Calculations on the reaction Al(CH3CH(CH2)CH3)(hfac)* → Al(CH3CH(CH2)CH3)* + hfac* on Al/Cu-terminated η2-CuAl(001) (axes b < c < a) (hfac: hexafluoroacetylacetonate) with harmonic transition-state theory on r2SCAN+rVV10//rev-vdW-DF2 (remark: the same calculation in rev-vdW-DF2 missed its lab check on barriers; a lower path, on which other bonds change too, may exist; further bonds break past the saddle) yield a log10 of the forward rate constant in s⁻¹ at 200 °C of -8.1, a log10 of the forward rate constant in s⁻¹ at 300 °C of -4.2, a log10 of the forward rate constant in s⁻¹ at 400 °C of -1.5 and a log₁₀(k_−1/s⁻¹), reverse step, per site with θ = 1 for each reacting adsorbate, T = 300 °C of 8.7.

With optB88-vdW//rev-vdW-DF2, we obtain for HCHO* → CH₂* + O* on Mo(110) precovered with 6.2 Br/nm² (in-plane cell area 1.12 nm²) (remark: not checked against measurements) an energy of reaction with all species adsorbed separately of -1.82 eV.

Calculations on the band of the N-C stretch of CH3 bonded to N (mixed with the N-C stretch of CH2 bonded to C and N; the higher in wavenumber of 2 such; one mode per cell) at the reacting site before the step O-H* + O-Hf(NEtMe)3* → (O)2Hf(NEtMe)2* + HNEtMe (earlier: Hf(NEtMe)4 binds at O-H and loses NEtMe as HNEtMe) on amorphous SiO₂ surface model (OH coverage = 4.1 nm⁻²) (in-plane cell area of 1.5 nm²) with DFT (PBEsol) (remark: such values missed their lab check in r2SCAN+rVV10; one small patch, and a learned potential made the glass) yield a harmonic frequency ω of 1132 cm^-1.

Calculations on the aqueous cleavage of the Si-N bond of Si(NH2)2(OH)-N(SiH3)2 (a cluster model of silicon nitride) by HF with HCl (3 further explicit waters, etchant at 1 mol/L, its parts already together, associative path) with ωB97M-V/SMD//B3LYP-D4 (remark: this method missed its lab check; probably overstates the barrier, as another protonated group would leave first; ωB97M-V's Si-N barriers are far below those from measured etch rates) yield a gas-phase electronic contribution to the activation free energy at 25 °C of 96.3 kJ/mol, a contribution of implicit solvation to the free energy of activation at 25 °C of -38.7 kJ/mol, a ZPE part of the Gibbs barrier (25 °C) of -5.3 kJ/mol, a ΔH‡_thermal (25 °C, excl. ZPE) of -5.0 kJ/mol and an entropy correction (-TΔS) to the Gibbs activation energy at 25 °C of 11.9 kJ/mol.

With LAK on r2SCAN geometries, we obtain for an O atom (bonded to 3 Ga; 2.70 Å from the defect) at an O vacancy holding one H (charge -1; as H on metal; the missing O was bonded to 1 In and 2 Ga; nearest metals Ga at 1.4 Å, Ga at 1.6 Å, In at 2.4 Å, Ga at 2.8 Å and Ga at 3.4 Å) in amorphous In-Ga oxide (In:Ga = 1:5) (remark: such values missed their lab check; a learned potential made the glass; metals trap two of the electrons, and in HSE06 such forms are almost never as stable as charge +1) an oxygen-17 quadrupolar coupling C_Q of 5.57 MHz.

Calculations on an ordered alloy with Te on 1 of 16 Cu sites in Cu (space group Fm-3m) (neutral Cu15Te cell of symmetry Im-3m, in tension along [110], other stresses relaxed) with RPBE yield a σ_true at 1% tensile strain of 0.87 GPa, a σ_true at 2.5% tensile strain of 1.90 GPa, a σ_true at 5% tensile strain of 2.86 GPa, a σ_true at 6.2% tensile strain of 3.08 GPa, a σ_true at 7.5% tensile strain of 3.14 GPa and a σ_true at 8.8% tensile strain of 3.07 GPa.

With r2SCAN meta-GGA, we obtain for a Zn atom (bonded to 4 O; 2.48 Å from the defect) at two interstitial H from a split H2 (charge 0; as one H on metal and a hydroxyl; the metals nearest to either H are Zn at 1.6 Å, Zn at 1.9 Å, Ga at 2.3 Å, Zn at 2.5 Å and In at 2.7 Å) in amorphous phase of In-Ga-Zn-O with 3:1:2 cation stoichiometry (remark: such values missed their lab check; a learned potential made the glass; includes a lasting rearrangement of the glass; the sign means little, as η is near 1) a ⁶⁷Zn quadrupole coupling constant (C_Q) of -25.4 MHz and an EFG asymmetry parameter η of 0.95.

With RPBE on r2SCAN geometries, we obtain for vacancy-assisted Co migration in OsAl (space group Pm3̄m, no. 221) (substitutional on the Al site, paired with an Al vacancy, chemical potentials limited by the elemental phases or spontaneous vacancy formation, competing compounds neglected) (remark: the same calculation in r2SCAN missed its lab check; an upper bound; diffusion in real samples may be far faster) a Q with thermal equilibrium vacancies (Os-rich limit) of 5.50 eV and a Q with thermal equilibrium vacancies (Al-rich limit) of 6.23 eV.

With harmonic transition-state theory on rev-vdW-DF2, we obtain for the reaction Co(iPr-amd)2* → Co(CH3CH(CH3)NC(CH3)NC(CH3)CH3)(iPr-amd)* + H* on Co/Si-terminated CoSi(100) precovered with 0.6 iPr-amd per nm² (1.56 nm² cell, iPr-amd: N,N'-diisopropylacetamidinate) (remark: this method missed its lab check on clean surfaces' barriers; an adsorbed state may be short-lived; DFT didn't follow the whole path; may be too fast, as any rise to the separated fragments isn't counted) a log10 of the forward rate constant in s⁻¹ at 200 °C of -1.6, a log10 of the forward rate constant in s⁻¹ at 300 °C of 0.9 and a log10 of the forward rate constant in s⁻¹ at 400 °C of 2.6.

With B3LYP-D4/C-PCM, we obtain for the third intermediate in the aqueous oxidation of the Si-H bond of SiF3-H by H2O2 with F⁻ (3 further explicit waters, etchant at 1 mol/L, its parts already together, multistep oxidation; at this point: adduct) a Si–H(leaving group) distance of 1.474 Å, a new-bond length d(Si–O) of 1.721 Å and a ∠(new ligand–central atom–leaving group) of 124 °.

With harmonic transition-state theory on RPBE//rev-vdW-DF2, we obtain for the surface reaction CH₂CH* + O* ⟶ C₂H₂* + OH* on the Rh(100) slab (remark: a lower path, on which other bonds change too, may exist) a log10 of the site-normalized forward rate constant in s⁻¹ at unit coverages, 200 °C of 1.2, a log10 of the site-normalized forward rate constant in s⁻¹ at unit coverages, 300 °C of 3.3, a log10 of the site-normalized forward rate constant in s⁻¹ at unit coverages, 400 °C of 4.7 and a log₁₀(k_−1/s⁻¹), reverse step, per site with θ = 1 for each reacting adsorbate, T = 300 °C of -2.5.

With r2SCAN meta-GGA, we obtain for a Ni substitutional on Si (Ni_Si) in 4H-silicon carbide (space group P6₃mc, no. 186) (hexagonal Si position in the 4H lattice, charge q = -2, 2 unpaired e⁻) a Ni–C distance to the 3 nearest C neighbors of 2.00 Å, a longitudinal force constant ΦL(Ni–C) for the 3 C atoms nearest to Ni of 6.9 eV/Å², an interatomic distance r(Ni–C) to the 4th closest C atom of 2.01 Å and a Ni–C stretching force constant for the 4th nearest C atom of 6.3 eV/Å².